According to r²SCAN on r²SCAN+rVV10 geometries, a C atom (in C6H6N; bonded to H and 2 C; one of 5 alike) of the adsorbed product of the step OH* + aniline → NHPh* + H2O on hydroxylated α-Al2O3(0001) (15.3 bridging OH/nm²) (coverage = 0.73/nm2) (remark: the product may have lower forms) has an initial-state Bader charge of C (no core hole) of -0.02 e, a Bader charge on C in the core-hole state, including the charge of the hole of -1.29 e, a number of electrons gained by the adsorbate on core-hole formation from Bader analysis, which overestimates the charge transfer of 0.12 and a full span of initial-state C 1s XPS shifts within the set of like atoms (highest − lowest) of 0.29 eV. At the r²SCAN on r²SCAN+rVV10 geometries level, a C atom (bonded to 2 C and N) of intact adsorbed aniline on clean GaN(10-10) (coverage = 1.01/nm2) (remark: less sure, as electrons probably drifted into a level that the hole pulls down) shows a Bader charge on C in the core-hole state, including the charge of the hole of -0.88 e and a number of electrons gained by the adsorbate on core-hole formation from Bader analysis, which overestimates the charge transfer of 0.25. At the r²SCAN on r²SCAN+rVV10 geometries level, a C atom (bonded to H and 2 C, and to 2 W of the surface; one of 2 alike) of intact adsorbed (2,4-dimethylpentadienyl)(ethylcyclopentadienyl)ruthenium on adsorbate-free W(110) (coverage = 0.88/nm2) (remark: partly dissociated, with a bond stretched by over 18%) shows an initial-state Bader charge of C (no core hole) of -0.37 e, a Bader charge on C in the core-hole state, including the charge of the hole of -1.21 e and a number of electrons gained by the adsorbate on core-hole formation from Bader analysis, which overestimates the charge transfer of 0.82. At the r²SCAN on r²SCAN+rVV10 geometries level, a C atom (bonded to 4 C) of intact adsorbed tBuCOOH on Ru(0001)-(2×2) with 0.25 ML of O in hcp sites (coverage = 0.99/nm2) shows an initial-state Bader charge of C (no core hole) of 0.11 e.